{"formula": "Ac3Al2VO9", "sg": "No. 164", "xc": "r2SCAN+U", "computed min. direct gap [eV]": 1.47, "computed band gap including spin-orbit coupling [eV]": 1.38}
{"formula": "Sn(SO4)2", "sg": "C2/m", "xc": "DFT-r2SCAN", "electronic band gap at the r2SCAN level without SOC [eV]": 3.78}
{"formula": "HfTiSe4", "sg": "No. 10", "xc": "r2SCAN+rVV10 shifted to the HSE06 gap", "refractive index n (λ → ∞)": 3.81, "electronic dielectric constant": 14.5, "real part of the complex refractive index at 589 nm": 3.97, "static electronic birefringence": 0.993, "Δn at 589 nm": 1.473, "direct absorption onset at α = 1 μm⁻¹ [eV]": 0.63}
{"formula": "Sc5IrAl4", "sg": "P4/mmm", "xc": "DFT-r2SCAN", "mean imaginary part of the interband dielectric function from 800 to 2500 nm": 18}
{"formula": "LiBaScTe3", "sg": "Cmcm", "xc": "r2SCAN+rVV10 shifted to the HSE06 gap", "computed onset–gap separation (E_onset − E_gap) [eV]": 0.55, "direct absorption onset at α = 10 μm⁻¹ [eV]": 2.41, "direct optical absorption coefficient α at λ = 589 nm [per μm]": 4.7, "ideal solar conversion efficiency of a 0.5 micron thick PV cell without phonon-assisted absorption [%]": 17.7}
{"formula": "LaGd(PO4)2", "sg": "No. 119", "xc": "DFT-r2SCAN", "formation energy relative to the convex hull [meV/atom]": 35, "cohesive energy (E_coh) [eV atom⁻¹]": 6.36, "ρ [g/cm³]": 5.13}
{"formula": "YRh2PtB", "sg": "P4/mmm", "xc": "DFT-r2SCAN", "ε2 at 3 eV excluding the intraband (Drude) term": 14, "ε2 at 5 eV excluding the intraband (Drude) term": 9.1}
{"formula": "Ba2PdAu3", "sg": "Pmm2", "xc": "DFT-r2SCAN", "EFG tensor eigenvalue Vzz for Pd [×10²¹ V/m²]": 8.37, "asymmetry parameter η of the Pd EFG tensor": 0.01, "absolute value of eQV_zz/h at the palladium nucleus [MHz]": 134, "highest-frequency Pd NQR line [MHz]": 40.1}